Computed values

- Ni₈SiGe₇ [Pm, no. 6], biaxially strained by +0.8% in the (001) plane: PBEsol V/N 13.1 A^3/atom
- NaLiNbO₂ (sodium lithium niobium oxide) [P3m1, no. 156], at a pressure of 2.5 GPa: MACE-MPA-0 (machine-learned potential) V/N 12.9 A^3/atom
- Cd2BiAsS6 [P-31m], P-31m order with 33% unlike pairs: LDA (remark: doubtful: it includes the strain energy of another functional's geometry) energy relative to the P3̄1m ordering with 67% unlike pairs 21.21 meV/atom
- GeSiO4 [P321]: SevenNet-0 (machine-learned potential) V/N 17.2 A^3/atom